Crystal, Space group, Case, Theory, Energy of substitution [eV]
Ag₃Zr₂, #139, "vanadium dopant on a Zr site, 1 in 10", GGA-PBEsol, 1.34